First-principles data

At the DFT-r2SCAN level, antisite silicon on the tungsten sublattice (SiW) in WSi2 (space group I4/mmm) shows a defect relaxation volume (225-site supercell) of 3.7 Å³, a nearest defect atom–Si distance of 2.45 Å, an off-center displacement of the Si defect atom of 0.38 Å and a Bader charge on the Si point-defect atom of 0.03 e.
According to ωB97M-V//ωB97X-D3(BJ), the gas-phase dissociation CoCl2(py)⁻ → CoCl2⁻ + pyridine (py: pyridine) (remark: not checked against measurements) has a dissociation energy (T = 0 K) of 0.19 eV.
According to r2SCAN on r2SCAN+rVV10 geometries, a surface Ru atom (bonded to 6 Al and 4 Ru, and to Cl of the adsorbate; 0.1 Å above the adsorbate-free surface's top heavy atom) beside intact adsorbed HCl on bare RuAl(110) (coverage 1.00 per nm²) (remark: at best metastable, as a reacted form is lower) has an atoms-in-molecules (AIM) charge on Ru in the ground state of -1.61 e and a final-state Bader charge of Ru, including the core-hole charge of -1.45 e.
At the TASK on r2SCAN geometries level, As-doped 4H-SiC (P6₃mc, 0.781% of C sites substituted, 3.8×10²⁰ cm⁻³) (periodic neutral impurity centers of 3m symmetry, hexagonal site with a first shell of 4 Si, pristine r2SCAN lattice vectors, non-SOC calculation) (remark: the same calculation in HSE06 missed its lab check; another form is close in energy, and other methods may prefer it) shows a conductivity effective mass along c (pristine host, rigid-band model, same electron density) of 0.404 m_0 and a Drude effective mass transverse to the c axis of the dopant-free host with the same number of electrons in rigid bands of 0.384 m_0.